PBEsol on HSE06 geometries run on HfO2/Si(001) interface, Si dangling bond (backed by three Si) (charge -1; 0.3 Å into the Si from the interface; nearest its centre are Si at 0.0 Å, Si at 2.4 Å and Si at 2.4 Å) in a stack (remark: atoms' shifts narrowly missed their lab check; one small model of the interface) finished: average initial-state Si 2p BE shift due to the defect for 2 atoms 3.8 Å from its center = -0.20 eV, defect-induced O 1s XPS binding energy shift in the initial-state approximation, averaged over the 2 atoms forming the lower-valued of 2 sets located 3.9 Å from the center of the defect = -0.14 eV, defect-induced initial-state O 1s binding-energy shift for one atom 3.9 Å from the defect center (higher-valued of 2 site types at that distance) = -0.08 eV, initial-state Si 2p BE with the defect minus that without it, for one atom 3.9 Å from the defect center = -0.22 eV, initial-state O 1s BE with the defect minus that without it, for one atom 4.0 Å from the defect center = -0.03 eV, initial-state Si 2p BE with the defect minus that without it, for one atom 4.0 Å from the defect center = -0.20 eV
PBEsol on HSE06 geometries run on SiO2 on Si0.75Ge0.25(001) strained to Si, interstitial H (charge -1; 8.9 Å into the Si0.75Ge0.25 from the interface; nearest its centre are H at 0.0 Å, Si at 1.7 Å and Si at 2.4 Å) in a stack (remark: atoms' shifts narrowly missed their lab check; one small model of the interface; the alloy is an ordered stand-in) finished: initial-state Si 2p BE with the defect minus that without it, for one atom 1.7 Å from the defect center = -0.43 eV, average initial-state Si 2p BE shift due to the defect for 2 atoms 2.4 Å from its center = -0.30 eV, average initial-state Si 2p BE shift due to the defect for 2 atoms 2.6 Å from its center = -0.42 eV, initial-state Ge 2p BE with the defect minus that without it, for one atom 2.6 Å from the defect center = -0.30 eV, initial-state Si 2p BE with the defect minus that without it, for one atom 2.7 Å from the defect center = -0.26 eV, initial-state Si 2p BE with the defect minus that without it, for one atom 2.8 Å from the defect center = -0.37 eV
PBEsol on HSE06 geometries run on SiO2 on the (001) surface of Si0.5Ge0.5 constrained in plane to the silicon lattice, O vacancy (charge 0; 4.5 Å into the amorphous SiO2 from the interface; nearest its centre are Si at 1.3 Å, Si at 1.3 Å and O at 2.2 Å) in a stack (remark: atoms' shifts narrowly missed their lab check; one small model of the interface; the alloy is an ordered stand-in) finished: average initial-state Si 2p BE shift due to the defect for 2 atoms 1.3 Å from its center = 0.01 eV, initial-state O 1s BE with the defect minus that without it, for one atom 2.2 Å from the defect center = 0.09 eV, change in O 1s binding energy on introducing the defect (initial-state model, single atom, lower in value of 2 kinds of site 2.4 Å from the defect centre) = 0.04 eV, defect-induced initial-state O 1s binding-energy shift for one atom 2.4 Å from the defect center (higher-valued of 2 site types at that distance) = 0.14 eV, average initial-state O 1s BE shift due to the defect for 2 atoms 2.5 Å from its center = 0.01 eV, initial-state O 1s BE with the defect minus that without it, for one atom 2.6 Å from the defect center = 0.04 eV
PBEsol on HSE06 geometries run on SiO2/Si(001) system with nitrogen incorporation, regular Si-Si bond with added O (charge 0; 1.1 Å into the Si from the interface; nearest its centre are O at 0.2 Å, Si at 1.6 Å and Si at 1.6 Å) in a stack (remark: atoms' shifts narrowly missed their lab check; one small model of the interface) finished: average initial-state Si 2p BE shift due to the defect for 2 atoms 1.6 Å from its center = 0.18 eV, initial-state N 1s BE with the defect minus that without it, for one atom 2.7 Å from the defect center = -0.16 eV, initial-state O 1s BE with the defect minus that without it, for one atom 2.7 Å from the defect center = 0.02 eV, initial-state O 1s BE with the defect minus that without it, for one atom 2.9 Å from the defect center = -0.02 eV, average initial-state Si 2p BE shift due to the defect for 2 atoms 3.0 Å from its center = -0.06 eV, average initial-state Si 2p BE shift due to the defect for 2 atoms 3.1 Å from its center = -0.10 eV